| formula | system | functional | remark | result |
|---|---|---|---|---|
| a-InGaZnO (In:Ga:Zn = 5:1:6) | O atom (neighbours Ga at 1.81 Å (which has 4 O), Zn at 2.13 Å (4 O), In at 2.18 Å (6 O), In at 2.30 Å (6 O)), defect-free, quenched sample 7, rearranged to a lower-energy structure, broadened by 1 eV, energy axis aligned to the experimental ZnO peak | r2SCAN with half a core hole | not checked against measurements; a learned potential made the glass | peak cross-section of the O K-edge absorption (1st of 2 peaks) 1.22 Mb; peak cross-section of the O K-edge absorption (2nd of 2 peaks) 0.70 Mb |
| a-InGaZnO (In:Ga:Zn = 1:2:1) | O atom (neighbours Ga at 1.85 Å (which has 4 O), In at 2.01 Å (5 O), In at 2.09 Å (5 O)), no defects, quench #5, broadening = 1 eV, energy calibrated to expt. ZnO peak | r2SCAN with a full core hole | not checked against measurements; a learned potential made the glass | peak cross-section of the O K-edge absorption (1st of 4 peaks) 0.88 Mb; peak cross-section of the O K-edge absorption (2nd of 4 peaks) 0.90 Mb; peak cross-section of the O K-edge absorption (3rd of 4 peaks) 0.59 Mb; peak cross-section of the O K-edge absorption (4th of 4 peaks) 0.42 Mb |
| amorphous In-Zn oxide (In:Zn = 1:3) | O atom (neighbours Zn at 1.92 Å (which has 4 O), Zn at 1.94 Å (4 O), Zn at 1.95 Å (4 O), Zn at 2.19 Å (4 O)), defect-free, quenched sample 6, 1 eV broadening, energy scale calibrated to ZnO's measured peak | r2SCAN with a full core hole | not checked against measurements; a learned potential made the glass | peak cross-section of the O K-edge absorption (1st of 4 peaks) 1.00 Mb; peak cross-section of the O K-edge absorption (2nd of 4 peaks) 0.98 Mb; peak cross-section of the O K-edge absorption (3rd of 4 peaks) 0.54 Mb; peak cross-section of the O K-edge absorption (4th of 4 peaks) 0.50 Mb |
| indium zinc oxide (amorphous, 1 In per 2 Zn) | O atom (neighbours Zn at 1.93 Å (which has 4 O), Zn at 1.96 Å (4 O), In at 2.16 Å (6 O), Zn at 2.28 Å (5 O); 3.98 Å from the defect) at an O vacancy (charge 0; the missing O was bonded to 1 In and 3 Zn; nearest metals Zn at 1.5 Å, Zn at 1.7 Å, Zn at 1.8 Å, In at 2.8 Å and In at 2.9 Å), smeared by 1 eV, energy axis anchored to the peak position measured for ZnO | r2SCAN with half a core hole | not checked against measurements; a learned potential made the glass | peak cross-section of the O K-edge absorption (1st of 2 peaks) 1.09 Mb; peak cross-section of the O K-edge absorption (2nd of 2 peaks) 0.88 Mb |